* CsCo3S4 in Ima2: DFT-r2SCAN volume 26 Å³ per atom